DFT results

According to r²SCAN+rVV10, the (11-20) surface of KZnP (P-6m2) (6.0 Å film) has an electron affinity χ of 2.7 eV.